At the DFT (r2SCAN) level, Ga2ZnZr2 [Fdd2, #43] shows a ρλ product along the least favorable axis of 21.2 ×10⁻¹⁶ Ω m².

At the DFT (r2SCAN) level, ScMoB4 [P6/mmm] shows a ρλ product along the least favorable axis of 12.5 ×10⁻¹⁶ Ω m².

At the r2SCAN+rVV10 level, Cs6AuH4 [Cmcm] shows a ρλ product along the least favorable axis of 155 ×10⁻¹⁶ Ω m².

According to DFT (r2SCAN), ZrPS [Immm, #71] has a ρλ product along the least favorable axis of 237 ×10⁻¹⁶ Ω m².

At the DFT (r2SCAN) level, Cu2Pt2Ni5 [C2/m, #12] shows a ρλ product along the least favorable axis of 11.7 ×10⁻¹⁶ Ω m² and a spin polarization of the current of 62 %.

According to DFT (r2SCAN), CmIr3P [I4mm, #107] has a ρλ product along the least favorable axis of 27.0 ×10⁻¹⁶ Ω m² and a spin polarization of the current of 7 %.

According to DFT (r2SCAN), PtYSi [Pnma, #62] has a ρλ product along the least favorable axis of 24.9 ×10⁻¹⁶ Ω m².

According to DFT (r2SCAN), Cu5Ni5Sr2 [Pmmm, #47] has a ρλ product along the least favorable axis of 27.9 ×10⁻¹⁶ Ω m².